DFT results

Crystal; Space group; Theory; Electronic density of states at the Fermi level N(E_F) [per eV per atom]
HoRh2; #227; r²SCAN; 0.48
Ti3CoTe; #11; r²SCAN; 0.61